Calculated properties

We ran HSE06 hybrid DFT on a freestanding sheet of ordered GeS1.5Te0.5 (biaxial in-plane strain ε = -1.6%) and found that its work function φ is 5.10 eV.
We ran rev-vdW-DF2 on CdI2-type HfTe2 (strained +3.6% in shear between [11-20] and [0001]) and found that its average DOS within approximately ±0.2 eV of the Fermi level is 0.292 states/eV per atom, its Fermi velocity averaged over the Fermi surface is 4.589 10⁵ m/s, its energy relative to the unstrained structure is 2.018 meV atom⁻¹ and its τ_shear is 0.608 GPa.